HgBeS<sub>2</sub> in Pna2<sub>1</sub>, Li substitutional on Be (Li<sub>Be</sub>), in the growth that favours it most by r2SCAN with HSE06 band edges (remark: further charges may be stable) → midgap formation energy 0.24 eV
LiTbSe<sub>2</sub> in R-3m, vacant Se site (Va<sub>Se</sub>), in the growth that favours it most by r2SCAN with HSE06 band edges → energy of formation for net charge +2 with the electron chemical potential at the VBM -2.07 eV
RbGaCr<sub>2</sub>O<sub>8</sub> in C2/m, Mg substitutional on Ga (Mg<sub>Ga</sub>) by r2SCAN with HSE06 band edges (remark: further charges may be stable) → unpaired-spin count for q = 0 1, unpaired-spin count for q = -1 0.00
BaMoF6 in P-1, (01-1) surface, ending in F over F, F and BaMo, from the bulk band edges by DFT-HSE06 → ionisation energy 6.93 eV
Ruddlesden–Popper Sr3Ti2O7 in I4/mmm, Ti vacancy by DFT-HSE06 → trap level E<sub>t</sub> − E<sub>v</sub> (2−/4−) 1.36 eV, trap depth E<sub>c</sub> − E<sub>t</sub> (2−/4−) 2.10 eV
Mo2C in P-31m, (11-21) surface, ending in C over 3 Mo and, on the other side, ending in 3 Mo over 2 C by DFT-r2SCAN → γ<sub>avg</sub> 2.52 J/m^2, isotropic part of the mean tensile surface stress 1.7 N/m
alpha-quartz silicon(IV) oxide in P3<sub>2</sub>21, C substitutional on Si (C<sub>Si</sub>) by DFT-HSE06 (remark: some electrons of C_Si(-2) may be the host's own; the host may rearrange around C_Si(-2)) → trap level E<sub>t</sub> − E<sub>v</sub> (0/2−) 7.62 eV, trap depth E<sub>c</sub> − E<sub>t</sub> (0/2−) 0.16 eV
C<sub>5</sub>H<sub>10</sub>ErNO<sub>8</sub>(001) in P2<sub>1</sub>, HO (out of CHO) termination above H, C (out of CHO) and H by r2SCAN+rVV10 (remark: 4f levels left out) → energy of filled surface states above the top of the valence band 0.27 eV, mean of the two principal surface stresses (tension positive) 0.6 N/m
SrCaCu<sub>2</sub>As<sub>2</sub>(10-12) in P-3m1, As termination above Cu, from the bulk band edges by DFT-HSE06 → electron affinity (EA) 2.74 eV
TaMo2B2 in P4/mbm, neutral Mo vacancy, Mo-rich by DFT-r2SCAN → defect formation energy without geometry optimisation 2.86 eV, net moment change 0.0 μ_B
ScSbSe<sub>3</sub> in R3m, Sn substitutional on Sb (Sn<sub>Sb</sub>), in the growth that favours it most by r2SCAN+rVV10 with HSE06 band edges → midgap formation energy -0.40 eV
hafnium(IV) sulfide(110) in Fd-3m, half a layer of HfS<sub>2</sub> termination above HfS<sub>2</sub> by DFT-r2SCAN → energy of filled surface states above the top of the valence band 0.14 eV, mean of the two principal surface stresses (tension positive) 0.0 N/m